Q: What does ωB97M-V//ωB97X-D3(BJ) give for the gas-phase ion-pair formation e⁻ + Hf(NMe2)3(NSi2H6) → Hf(NMe2)2(NSi2H6)⁺ (rearranged) + NMe2⁻ + e⁻ (remark: not checked against measurements)?
A: The E_th (thermochemical, 0 K) is 8.72 eV.